First-principles data

| compound | symmetry | case | functional | remark | formation energy [eV/atom] |
|---|---|---|---|---|---|
| Li<sub>2</sub>PbSn | F-43m, no. 216 | - | DFT (LDA) | - | -0.21 |
| IrCuAl | Imma, no. 74 | - | DFT-PBEsol | - | -0.19 |
| Zr<sub>3</sub>CrAl<sub>3</sub>Si<sub>2</sub> | P-62m, no. 189 | - | SevenNet-l3i5 (machine-learned potential) | - | -0.60 |
| Cd<sub>3</sub>Pb<sub>3</sub>S<sub>2</sub>Se<sub>4</sub> | P3m1, no. 156 | - | N12 | - | -0.39 |
| SrCaAs4O8 | Cm | - | r2SCAN+D3(BJ) | - | -1.97 |
| NiAu<sub>4</sub>Cu<sub>3</sub> | Pmmm, no. 47 | - | DFT (LDA) | doubtful: it includes the strain energy of another functional's geometry | 0.00 |
| Tl<sub>3</sub>V<sub>2</sub>CrO<sub>6</sub> | C2/m, no. 12 | - | PBE+U | - | -1.77 |
| Nb<sub>2</sub>CoIrPt<sub>8</sub> | P-4m2, no. 115 | - | OFR2 | doubtful: it includes the strain energy of another functional's geometry | -0.06 |
| Pb<sub>3</sub>Hg<sub>2</sub>Zn<sub>3</sub>S<sub>8</sub> | P3m1, no. 156 | - | DFT-PBEsol | - | -0.40 |
| Mg2Y3Tl | P-3m1 | - | mBEEF | - | -0.32 |
| YC<sub>12</sub> | Fm-3m, no. 225 | - | PET-MAD-S 1.6 (machine-learned potential) | - | 1.85 |
| LuScSi<sub>2</sub> | Amm2, no. 38 | - | MS-B86bl | doubtful: it includes the strain energy of another functional's geometry | -0.78 |
| Pb4ZnSe4Te | P3m1 | - | PET-OMAD-S (machine-learned potential) | - | -0.48 |
| Sn<sub>3</sub>S<sub>2</sub>Te<sub>4</sub> | P3m1, no. 156 | - | MS-PBEl | doubtful: it includes the strain energy of another functional's geometry | -0.09 |
| Ga2Al3P5 | Cm | - | DFT-PBEsol | - | -0.50 |
| CdSnSTe | P4/mmm, no. 123 | - | DFT-PBEsol | - | -0.28 |
| MgNbFe<sub>2</sub> | Fm-3m, no. 225 | - | DFT-PBEsol | - | 0.09 |
| Ag<sub>9</sub>Zn<sub>2</sub> | C2/m, no. 12 | - | DFT-PBEsol | - | -0.03 |
| SbInO3 | Cm | - | DFT-PBEsol | doubtful: it relaxed to a cell whose proportions differ from the given one's by over 8% | -1.46 |
| CrPt2 | Cm | - | DFT (r2SCAN) | doubtful | -0.12 |
| ScPt<sub>2</sub>Ga | P4/mmm, no. 123 | - | DFT-PBEsol | - | -0.95 |
| Pt7Pd | Fm-3m | - | DFT-PBEsol | - | -0.02 |
| NaICl<sub>2</sub> | P6<sub>3</sub>/mmc, no. 194 | - | hybrid DFT (HSE06) | - | -1.06 |
| Cs2KVBr6 | Fm-3m | spins ferromagnetic | DFT (LDA) | doubtful: it includes the strain energy of another functional's geometry | -1.80 |